Calculated properties

Task: estimate the DFT-r2SCAN result for GdAsO₃ (Cm).
Answer: V/N 15.2 Å3/atom

Task: estimate the DFT-r2SCAN result for Ni₃Pd₄Cu (R3̄m).
Answer: V/N 13.2 Å3/atom

Q: What does DFT-r2SCAN give for Hf2W7Bi (P4/mmm)?
A: The V/N is 18.3 Å3/atom.

Q: What does r2SCAN+rVV10 give for NiMnTe3 (R-3)?
A: The V/N is 23.1 Å3/atom.